Formula & Space group & Functional & εs \\
\hline
YHfTaO6 & P312, trigonal & r²SCANh & 21.8 \\
Zr2TiO6 & Pbcn, orthorhombic & r²SCAN & 43.0 \\
Y3SbTe6 & C2/m, monoclinic & r²SCAN+rVV10 & 42.0 \\
Al2N3H3 & Cmc21, orthorhombic & r²SCAN & 6.2 \\